crystal & system & method & remark & defect-induced increase in the s-electron population of the atom's sphere \\
\hline
amorphous Ga-Zn mixed oxide with a molar Ga-to-Zn ratio of 1:2 & Ga atom (with a share of the trapped electrons; neighbours O at 1.88, 1.94, 1.96 and 2.11 Å; nearest metal Ga at 2.56 Å; 1.87 Å from the defect) at an O vacancy holding one H (charge -1; as H on metal; the missing O was bonded to 3 Ga; nearest metals Ga at 1.5 Å, Ga at 1.9 Å, Ga at 2.0 Å, Zn at 2.5 Å and Zn at 3.4 Å) & DFT-r2SCAN & a learned potential made the glass; it may ionize in a larger cell; metals trap two of the electrons, and in HSE06 such forms are almost never as stable as charge +1 & 0.07 \\
amorphous Ga-Zn oxide (Ga:Zn = 5:1) & Ga atom (with a share of the trapped electrons; neighbours O at 1.91, 2.09, 2.18 and 2.27 Å; nearest metal Zn at 2.58 Å; 1.52 Å from the defect) at an O vacancy with one H 2.4 Å away (charge -1; as H on metal; the missing O was bonded to 2 Ga and 1 Zn; the metals nearest to the vacant site are Ga at 1.5 Å, Zn at 1.7 Å, Ga at 2.1 Å, Ga at 2.6 Å and Ga at 2.9 Å) & DFT-r2SCAN & a learned potential made the glass; metals trap two of the electrons & 0.17 \\